Computed values

Compound; Symmetry; Method; Total magnetic moment per atom [Bohr magnetons per atom]
LaHfIr2; Cmcm; r²SCAN+rVV10; 0.00